α-quartz SiO2(0001) (9.7 geminal silanols per nm²) with adsorbed HfCl4, undissociated, 0.70 molecules/nm² by r2SCAN+rVV10 → deformation energy of the surface 0.96 eV, deformation energy of the adsorbate 1.16 eV, interaction energy of the deformed adsorbate and surface -3.32 eV, nonlocal dispersion term of the adsorption energy -0.45 eV, zero-point energy change on adsorption 0.03 eV, highest harmonic wavenumber of the adsorbate 375 cm-1